Simulation summary

Calculations on the B interstitial (Bᵢ) in Nb (niobium) (Im-3m, no. 229) (most stable position, B coordination: 6 Nb) with r2SCAN meta-GGA yield a shortest boron-niobium distance of 2.14 Å and a distance from B to the nearest ideal Nb lattice site of 1.66 Å.
Calculations on one added water molecule (whole or as two hydroxyls) in amorphous Ga2O3 with r2SCAN meta-GGA (remark: a learned potential made the glass; not checked against measurements, and a related check on crystals missed) yield a standard deviation of the dissociation energy into two hydroxyls over sites next to voids of 0.33 eV.
With HSE06 hybrid DFT, we obtain for Al on Si's site next to B on C's site in 3C-SiC (F-43m) (3C polytype, charge -1, spin 1/2, about C3v symmetry, nucleus: B with 3 Si at 1.91 Å and 1 Al at 2.13 Å, part of the defect and with the most spin) (remark: in a test radical the isotropic part was over 25% off the all-electron value) an isotropic ¹¹B hyperfine coupling constant of 20.0 MHz and a dipolar hyperfine coupling T of ¹¹B (A∥ = a_iso + 2T) of 31.4 MHz.
With RPBE//r2SCAN+rVV10, we obtain for the etch step (*O)2Si(OH)2 + H2O(g) + H2O(g) → (*O)Si(OH)3 + *OH + H2O(g) (H2O breaking the Si-O back bond, with a second H2O as the proton's relay) on amorphous SiO₂ with an OH coverage of 4.1 nm⁻² (initial d(Si–O) = 1.60, 1.63, 1.64, 1.64 Å at one Si site, 1.45 nm² supercell) (remark: not checked against measurements; one patch of a glass that a learned potential made; one site of one small amorphous model; the surface is metastable, as it has a lower form) a reaction energy ΔE = E(separated products) − E(separated reactants) of 0.27 eV, an overall reaction energy at the most favorable site found, separated reactants to separated products of -0.41 eV and a reaction energy to the adsorbed products, referenced to the separated reactants, excluding desorption of -0.04 eV.
Calculations on N replacing O, with added H, close to the interface of the a-SiO₂/a-InGaZnO₄ heterostructure, model no. 2 (6.4 Å from interface 1 on the amorphous InGaZnO₄ side) with HSE06 hybrid DFT (remark: one site in one model; a nearby site is lower; a lower state of another sort isn't counted; includes a wider rearrangement of the stack; not checked against measurements) yield an Eb(H) at constant q = +1 (vs. free H atom, Eb > 0 means bound) of 3.41 eV.
With rev-vdW-DF2, we obtain for a lone Au adatom on TiN(111) with F filling all the sites that the next N layer would occupy (remark: the same calculation in r2SCAN+rVV10 missed its lab check on metal adatoms; the adatom is metastable, as it's lower once it enters or rearranges the surface; an idealized termination) an Ead, free-atom reference (negative for exothermic adsorption) of -0.258 eV.
Calculations on the pre-reaction complex of the gas-phase protolysis NbF₅ + CH₃CH₂OH → Nb(CH₃CH₂O)F₄ + HF (total electron spin 0) with ωB97X-D3(BJ) yield a d(H–F) for the bond formed by the reaction of 2.36 Å and a Mayer bond order (MBO) of the H–F bond created during the reaction of 0.00.
With DD-PBE0 on HSE06 geometries, we obtain for a C–O defect pair (C_N–O_N) in AlN (aluminum nitride) (charge -1, spin 1/2, about Cs symmetry, nucleus: Al with 3 N at 1.90 to 1.95 Å and 1 O at 2.02 Å, with the most spin, mean of 2 alike) (remark: this charge is never the stable one) a ²⁷Al CQ of 8.47 MHz and a Voronoi atomic spin population ρ of 0.212 electrons.
With PBEsol on r2SCAN+rVV10 geometries, we obtain for an MFM capacitor at 0 V (ferroelectric: tetragonal P4mm PbZr₀.₅Ti₀.₅O₃ (001), both electrodes: Ni (001)) (16 cation planes thick, ending in (Zr,Ti)O2 below and PbO above, ordered alloy, fcc Ni strained to fit the film, single domain, at the top electrode) (remark: the same calculation in r2SCAN+rVV10 missed its lab check; an interface reacted; carriers spilled into the film in r2SCAN+rVV10, so barriers and fields reflect a pinned band edge, not the interface; includes any change in the interface's bonding) a change in electron Schottky barrier height on polarization reversal (P away from minus toward the electrode) of 0.09 eV.
With transition-state theory on RPBE with r2SCAN+rVV10's prefactor, we obtain for Mn/Zn(0001) (single adatom) (remark: the same calculation in r2SCAN+rVV10 missed its lab check on barriers; the search for paths was incomplete; a saddle lies slightly off the traced path; functionals disagree on its spin) a jump rate per path along the easiest diffusion direction at 25 °C of 2e+10 s⁻¹ and a jump rate per path along the easiest diffusion direction at 100 °C of 4.9e+10 s⁻¹.
Calculations on a C atom (bonded to H and 2 C, and to 2 Co of the surface) of intact adsorbed benzotriazole on pristine Co(0001) (1.19 nm⁻² coverage) with RPBE ΔSCF on r2SCAN+rVV10 geometries (remark: its lab check passed, but had no case like this) yield a binding energy of the C 1s photoemission line (zero at the Fermi level, calibrated using one measured line) of 284.86 eV.
With r2SCAN meta-GGA, we obtain for Os diffusion by exchange with a vacancy in Al (aluminum) (Fm-3m, no. 225) (on the Al sublattice, in a pair with one Al vacancy) (remark: not checked against measurements) a migration energy for three-dimensional diffusion of 2.38 eV, a highest transition-state energy among the impurity hops, referenced to the ground-state impurity–vacancy complex of 2.38 eV and a solute–vacancy binding energy (positive = attractive) of -0.03 eV.
Calculations on the gas-phase abstraction Pt(CH3)2(cod) + F → Pt(CH2)(CH3)(cod) + HF (cod: 1,5-cyclooctadiene) with ωB97X-D3(BJ) yield a Hirshfeld partial charge on the Pt atom of the first product of 0.35 e, a length of the new fluorine–hydrogen bond in the second reaction product of 0.93 Å, a F–H Mayer bond order in the second product (new bond) of 0.97 and a Hirshfeld atomic charge of F in the second reaction product of -0.22 e.
With PBEsol on HSE06 geometries, we obtain for a Si dangling bond (backed by two O and one Si) with added Cl (charge 0; 1.8 Å into the amorphous SiO2 from the interface; nearest its centre are Cl at 1.0 Å, Si at 1.0 Å and O at 2.1 Å) in a stack of SiO₂-covered Si(110) (remark: atoms' shifts narrowly missed their lab check; one small model of the interface) a defect-induced Si 2p XPS binding energy shift in the initial-state approximation for the one atom of the higher-valued of 2 types located 3.9 Å from the center of the defect of 0.06 eV, a defect-induced initial-state ΔEB(O 1s) for one atom at a distance of 4.1 Å from the defect center of -0.01 eV, a defect-induced initial-state ΔEB(Si 2p) for one atom at a distance of 4.2 Å from the defect center of -0.02 eV, a defect-induced initial-state ΔEB(O 1s) for one atom at a distance of 4.3 Å from the defect center of 0.01 eV and a defect-induced initial-state ΔEB(O 1s) for one atom at a distance of 4.4 Å from the defect center of 0.08 eV.
With r2SCAN meta-GGA, we obtain for an Al–P defect pair (Al_Si–P_Si) in zircon-type ZrSiO₄ (charge 0, Cs symmetry, local vibrational mode: the only one) (remark: its lab check passed, but had no case like this; may lie within the host's longitudinal optical band) a harmonic wavenumber ν̃ of 1132 1/cm.
Calculations on an Co atom dissolved interstitially in amorphous MgAl₂O₄ (mean over the most stable site of each cell) with HSE06 on r2SCAN geometries (remark: not checked against measurements; a learned potential made the glass) yield a (2+/3+) defect level above the top of the valence band of 0.23 eV, a (+/2+) defect level above the top of the valence band of 3.12 eV and a (-/+) defect level above the top of the valence band of 4.44 eV.